DFT results

| Compound | Symmetry | Theory | Result |
|---|---|---|---|
| Sr2MnOsO6 | C2/m | r2SCAN | highest magnetic moment on any atom 3.13 Bohr magnetons; magnetization 0.10 T; magnitude of the spin polarization at the Fermi level 100 %; energy by which FM order is favored over the best competing order -154 meV per magnetic atom |
| Rb2BaMo2O8 | R-3m | r2SCAN+rVV10 | bulk modulus B 43 GPa |